Computed values

* Mn3Pb in Fm-3m: PBEsol+DMFT (remark: not the ground state) computed energy band gap 0.0 eV
* half-Heusler ZrCoAs: GGA-PBEsol bulk elastic modulus 168 GPa
* AlBP2 in No. 160, P = 8 GPa: GGA-PBEsol frequency of the lowest Γ-point optical mode (negative values denote imaginary frequencies) 111.7 cm^-1
* RhPdNi2Ge2 in No. 99: SCAN density of states within about 0.4 eV of the Fermi energy 0.418 states/eV per atom
* NbRuZn in No. 194: HSE computed energy band gap 0.0 eV
* Hg2SiSe2S2 in P1: GGA-PBEsol (remark: doubtful) ⟨ε∞⟩ 8.877, direction-averaged n(0) 2.979
* CsGaSe2 in C2/c: MACE-MPA-0 (machine-learned potential) Voigt–Reuss–Hill shear modulus 5.56 GPa, modulus of elasticity (Hill average) 14.57 GPa, Hill-averaged Poisson ratio 0.310, longitudinal acoustic velocity (polycrystalline average) 2.225 km/s, vt (polycrystal) 1.168 km/s, elastic Debye temperature θD 117.0 K
* SbS2 in No. 12, (001) plane strained biaxially by +1%, remaining dimensions unchanged: PET-MAD-S 1.6+D3(BJ) (machine-learned potential) strain energy per atom 1.326 meV/atom, mean in-plane stress σ∥ (positive = tensile) 0.904 GPa
* Na2InGaSe4 in I-4, at 0.5 GPa: HSE (remark: without LO-TO splitting) maximum zone-center phonon frequency (no LO-TO splitting) 252 cm^-1
* ErSBr in No. 59: r²SCAN+D3(BJ) cell volume per atom 28 Å³/atom
* CaNi4O8 in R-3m, +1.5% biaxial strain in the (0001) plane: HSE magnetization M 0.2 μ_B/atom
* Hg2AgAlS4 in I-42m: r²SCAN E_f -0.6 eV/atom
* ScTaO4 in No. 14: mTASK harmonic mean of the directional hole effective masses 2.541 mₑ
* Ta2Si3C5 in No. 156: HSE density of states within about 0.2 eV of the Fermi energy 0.237 states/eV per atom
* RbKCaSnO4 in P2/m, +3% biaxial strain in the (001) plane, other dimensions held: HSE computed energy band gap 3.4 eV
* Y2AlN3 in Immm: r²SCAN+D3(BJ) cell volume per atom 13 Å³/atom